With GGA-PBE, we obtain for LaRe4Si2 (space group Cmmm) a formation energy of -0.42 eV/atom.

Calculations on LiAgI2 (space group R-3m) with r2SCAN+rVV10 yield a formation energy of -0.80 eV/atom.

Calculations on lanthanum tantalum oxynitride (space group Fmmm) with r2SCAN+rVV10 yield a formation energy of -2.27 eV/atom.

Calculations on NaInS2 (space group R-3m) with r²SCAN yield a formation energy of -1.11 eV/atom.

With r²SCAN, we obtain for BaAlO(BO3) (space group Pccn) a formation energy of -3.11 eV/atom.

Calculations on Na3Tb3ThCl16 (space group C2) with r²SCAN yield a formation energy of -2.45 eV/atom.

With r²SCAN, we obtain for Fe3AsP2 (space group P21/c) a formation energy of -0.32 eV/atom.

Calculations on sodalite-type tetracalcium trialuminate with r²SCAN yield a formation energy of -3.28 eV/atom.

Calculations on Al2RhV3O12 (space group C2/m) with r²SCAN yield a formation energy of -2.51 eV/atom.

Calculations on ScRh3C (space group Pm-3m) with r²SCAN yield a formation energy of -0.55 eV/atom.

With r²SCAN, we obtain for lead zinc tungstate (space group Fm-3m) a formation energy of -1.77 eV/atom.

With r²SCAN, we obtain for Os3IrB4 (space group Pmm2) a formation energy of -0.18 eV/atom.

With r2SCAN+rVV10, we obtain for Pt2Pb3 (space group P-3m1) a formation energy of -0.13 eV/atom.

Calculations on RbNaThF6 (space group P-3) with r²SCAN yield a formation energy of -3.87 eV/atom.

Calculations on SmIrSi (space group I41md) with r²SCAN yield a formation energy of -1.06 eV/atom.

Calculations on ordered Zr0.5Ti0.5O (space group P-6) with r²SCAN yield a formation energy of -2.81 eV/atom.

With r²SCAN, we obtain for W3ReB4 (space group Imm2) a formation energy of -0.29 eV/atom.

Calculations on MgNb4Sn2Ge (space group I4/mcm) with r²SCAN yield a formation energy of -0.25 eV/atom.

Calculations on TaMoBeB (space group Amm2) with r²SCAN yield a formation energy of -0.59 eV/atom.

With r2SCAN+rVV10, we obtain for Nb2In5 (space group P4/mbm) (spin-paired calculation) a formation energy of -0.15 eV/atom.

Calculations on ThNi2Ge2 (space group I4/mmm) with r²SCAN yield a formation energy of -0.72 eV/atom.

With r²SCAN, we obtain for PrPt (space group Cmcm) a formation energy of -1.21 eV/atom. In the lab, PrPt (Cmcm) shows a formation enthalpy of -206.9 kJ/mol (298 K, high temperature calorimetry).

With GGA-PBE, we obtain for CsPt2Si2 (space group I4/mmm) a formation energy of -0.49 eV/atom.

Calculations on AlB2-type BaGa2 (space group P6/mmm) with GGA-PBE yield a formation energy of -0.48 eV/atom.

With r²SCAN, we obtain for SrRh2Ge2 (space group I4/mmm) a formation energy of -0.85 eV/atom.

Calculations on SnNbS2 (space group P-3m1) with r²SCAN yield a formation energy of -0.90 eV/atom.

Calculations on Pb6BeI14 (space group R3) with rev-vdW-DF2 yield a formation energy of -0.58 eV/atom.

With r²SCAN, we obtain for NiSbAs (space group Pca21) a formation energy of -0.19 eV/atom.

Calculations on W2CO2 (space group P-6m2) with r²SCAN yield a formation energy of -1.30 eV/atom.

Calculations on Ba4Pd11Cd2H2 (space group C2/m) with r²SCAN yield a formation energy of -0.51 eV/atom.

With r2SCAN+rVV10, we obtain for LiSr2Cu3Se4 (space group P21/m) a formation energy of -1.20 eV/atom.

With r2SCAN+rVV10, we obtain for Rb2Ta3SnSb4 (space group R-3m) a formation energy of -0.36 eV/atom.